DFT results

Crystal & System & Functional & Remark & Energy of the transition state relative to the gas-phase reactant [eV] \\
\hline
bond cleavage in CH3OH* yielding CH3O* and H* on the (0001) facet of Ru after preadsorption of 1.3 C5H4Et per nm² & 1.59 nm² cell & RPBE//rev-vdW-DF2 & any barrier to entering the layer is left out & 0.83 \\